amorphous oxide with a metal composition of In:Ga:Zn = 3:1:2, In atom (bonded to 5 O at 2.08 to 2.31 Å), defect-free, quenched sample 6 | LAK on r2SCAN geometries (remark: such values missed their lab check, which had only other elements; a learned potential made the glass) | ¹¹⁵In NQCC (C_Q) 215 MHz
SiF4 on Ir(211) with 16.4 preadsorbed Si atoms per nm², 1.09 nm² cell | optB88-vdW//rev-vdW-DF2 (remark: the same calculation in rev-vdW-DF2 missed its lab check on clean surfaces; the surface itself rearranges; the layer rearranges into a lower form than its reference; the layer is metastable) | energy of adsorption (negative = exothermic) -0.57 eV | ΔE_ads relative to the clean surface (positive = weaker adsorption) -0.24 eV
a 4-atom Ru cluster on bare θ-TaN(0001), ending in Ta, lowest heaped or upright form | DFT-PBEsol | minimum Ru–Ru distance within the cluster 2.30 Å | nearest-neighbour distance to surface Ta 2.41 Å | q_B(cluster) -2.41 e | Hirshfeld-partitioned net spin moment on the supported cluster 0.0 Bohr magnetons | E_adh (vs. isolated cluster at its as-adsorbed geometry, positive if bound) 16.69 eV
hydroxylated m-HfO2(-111) with terminal and bridging OH coverages of 2.3 and 2.3 nm⁻², adsorbed product of the step O-H* + HfCp(NMe2)3 → O-Hf(NMe2)3* + CpH, coverage 0.76 per nm² | r2SCAN on r2SCAN+rVV10 geometries (remark: the product may have lower forms) | ΔE_vac (adsorbate-covered minus adsorbate-free surface) -0.58 eV
reaction TiCpCl3(g) + Si2Cl6(g) + 7 H2(g) → TiSi2(s) + 5/2 C2H4(g) + 9 HCl(g) | ωB97M(2) with measured sublimation enthalpies and rev-vdW-DF2's formation energy of the solid (remark: the same calculation in ωB97M-V missed its lab check) | enthalpy of reaction at 298 K 6.96 eV
first activated complex in the rupture of the Si–N linkage of Si(OH)3-N(SiH3)2 (cluster representing silicon nitride) by H2O with the participation of HF in the aqueous phase, 3 further explicit waters, etchant at 1 mol/L, associative path; at this point: Si-O forms | B3LYP-D4/C-PCM | d(Si–N) for the bond to the leaving group 1.884 Å | imaginary-mode frequency ν_i (magnitude) 84 cm^-1 | forming Si–O bond distance 2.480 Å | entering group–reaction centre–leaving group angle 173 degrees
4H-SiC (No. 186), N interstitial defect next to a N-for-C substitution (N_i–N_C), 4H polytype, charge +1, spin 1/2, on the quasi-cubic site of C, about Cs symmetry, nucleus: C with 1 N at 1.38 Å and 2 Si at 1.80 Å, with the most spin | hybrid DFT (HSE06) | smallest-magnitude principal value of the ¹³C hyperfine tensor -0.13 MHz | intermediate-magnitude principal value of the ¹³C hyperfine tensor 2.22 MHz | largest-magnitude principal value of the ¹³C hyperfine tensor 192 MHz | core-polarization contribution to the ¹³C isotropic hyperfine coupling constant -73.6 MHz
the gas-phase dissociative electron attachment e⁻ + VOF3 → VF3⁻ + O | PBE0-D3(BJ)//ωB97X-D3(BJ) (remark: not checked against measurements) | thermodynamic threshold energy at 0 K 3.56 eV
interstitial H near the orthorhombic Hf0.5Zr0.5O2(100)/amorphous SiO2 interface, 2.7 Å into the amorphous SiO2 from interface 2, bonded to 1 O at charge +1, bonded to 1 Si + 1 Zr at charge -1 | hybrid DFT (HSE06) (remark: one site in one model; its depth differs with its charge; this method missed its lab check) | effective electron correlation energy, U_eff, of the defect in charge state 0 -4.19 eV
extra Ca atom in H-free amorphous silicon oxycarbide with 9% C, mean over cells' lowest sites | DD-PBE0 on r2SCAN geometries (remark: not checked against measurements; the glass is a bond-switching model; a charge between them is left out, as it didn't stay on the guest) | (+2/0) transition level above the valence band 4.56 eV
gas-phase oxidative addition Ru(tmm)(CO)2 + SiH2Cl2 → Ru(SiH2Cl)(tmm)Cl(CO)2, tmm: trimethylenemethane | transition-state theory with Eckart tunneling on ωB97M-V//ωB97X-D3(BJ) (remark: this method missed its lab check on rates; overstated, as the saddle lies below the reactants; may be far slower at low pressure; the pair may be trapped as a complex) | log10 of the high-pressure-limit rate constant (cm³ molecule⁻¹ s⁻¹) at 100 °C -13.7 | log10 of the high-pressure-limit rate constant (cm³ molecule⁻¹ s⁻¹) at 200 °C -14.2 | log10 of the high-pressure-limit rate constant (cm³ molecule⁻¹ s⁻¹) at 300 °C -14.4 | log10 of the high-pressure-limit rate constant (cm³ molecule⁻¹ s⁻¹) at 400 °C -14.6
GaN(10-10) with coadsorbed NH2 and H, one on each first-layer Ga and N atom, respectively, Cl atom (in Cl3Hf; bonded to Hf; accepting an H bond from N; one of 3 alike) of the adsorbed product of the step N-H* + HfCl4 → N-HfCl3* + HCl, coverage 1.01 per nm² | HSE06 ΔSCF on r2SCAN+rVV10 geometries (remark: its lab check passed, but had no case like this; the product may have lower forms) | Cl 2p3/2 core-electron binding energy (CEBE) from the adsorbate-free substrate's vacuum level on a scale anchored to one measured line 202.77 eV
clean (0001) facet of Ru, bis(diethylamino)silane adsorbed on a full inhibitor layer of aniline (bound by aniline → C6H6N* + ½ H2; 1.9 per nm²), 1.57 nm² cell, gas at 10 Pa | transition-state theory on r2SCAN+rVV10 (remark: not checked against measurements; with estimated vibrations) | log10 of the equilibrium site occupancy (fraction of sites) by the intact molecule at 250 °C, neglecting reactions 0.0
a-InGaZnO4, In atom (bonded to 5 O; to 6 O without the defect; 2.43 Å from the defect) at an O vacancy (charge +2; the missing O was bonded to 2 In and 1 Zn; nearest metals Zn at 2.1 Å, In at 2.2 Å, In at 2.4 Å, Ga at 3.1 Å and Ga at 3.4 Å) | DFT (r2SCAN) (remark: such values missed their lab check, which had only other elements; a learned potential made the glass) | ¹¹⁵In NQCC (C_Q) 222 MHz | η (EFG) 0.81
NiAl (Pm-3m), dissolved W, rich limits set by the pure elements or spontaneous vacancies, ignoring other compounds | PBEsol on r2SCAN geometries (remark: the same calculation in r2SCAN missed its lab check) | equilibrium activation energy for diffusion by the Al vacancy mechanism, relative to its most stable site (Ni-rich limit) 3.20 eV | equilibrium activation energy for diffusion by the Al vacancy mechanism, relative to its most stable site (Al-rich limit) 4.86 eV
Hf(NEt2)4 adsorbed on amorphous SiO2 with 4.1 OH per nm², coverage 0.34 per nm², intact | r2SCAN+rVV10 in VASP (remark: this method missed its lab check; one small patch, and a learned potential made the glass; the surface is metastable, as it has a lower form; at best metastable, as a reacted form is lower in r2SCAN+rVV10) | adsorption energy, defined as E(adsorbate/surface) − E(surface) − E(free adsorbate) -1.40 eV